The (110) surface of Ti4CN3 (P4/mmm) (4.3 Å film) was studied in PBE, where its mean nearest-neighbour distance equals 2.059 angstrom, its extent of the slab's atomic coordinates along the surface normal equals 2.310 angstrom and its shortest interatomic distance equals 2.021 angstrom.
A (0 1 0)-oriented surface of ScIn₂AlN₄ (Cm) (film 3.4 angstroms in thickness) was studied in r2SCAN, where its mean nearest-neighbour distance equals 1.899 angstrom, its extent of the slab's atomic coordinates along the surface normal equals 2.950 angstrom and its shortest interatomic distance equals 1.782 angstrom.
Within PBEsol, a (0 0 1)-oriented surface of zirconium titanate (I4₁/a) (film 5.2 angstroms in thickness) is found to have a mean nearest-neighbour distance of 1.879 angstrom, an extent of the slab's atomic coordinates along the surface normal of 4.367 angstrom and a shortest interatomic distance of 1.844 angstrom.
A (1 0 1)-oriented surface of tetragonal barium iron arsenide (I4/mmm) (film 11.4 angstroms in thickness) was studied in PBE (remark: doubtful), where its mean nearest-neighbour distance equals 2.502 angstrom, its extent of the slab's atomic coordinates along the surface normal equals 10.22 angstrom and its shortest interatomic distance equals 2.258 angstrom.